Computed values

r2SCAN meta-GGA run on CuPtO₂ in Pmmm, orthorhombic finished: calculated SOC-corrected band gap = 0.00 eV
HSE06 hybrid DFT run on Sn₃Te₄ in C2/m, monoclinic finished: calculated SOC-corrected band gap = 0.00 eV
r2SCAN meta-GGA run on CaAu₄Al₂ in I4/mmm, tetragonal finished: calculated SOC-corrected band gap = 0.00 eV
HSE06 hybrid DFT run on Ag₂Te₃Se₄ in C2/c, monoclinic finished: calculated SOC-corrected band gap = 0.00 eV
r2SCAN meta-GGA run on PtCu15Au4 in P4/mmm finished: calculated SOC-corrected band gap = 0.00 eV
r2SCAN meta-GGA run on Ag2CuSn in F-43m finished: calculated SOC-corrected band gap = 0.00 eV
r2SCAN meta-GGA run on Ca2Ir4InGe3 in P-4m2 finished: calculated SOC-corrected band gap = 0.00 eV
HSE06 hybrid DFT run on SrSnN in P4/nmm, tetragonal finished: calculated SOC-corrected band gap = 0.00 eV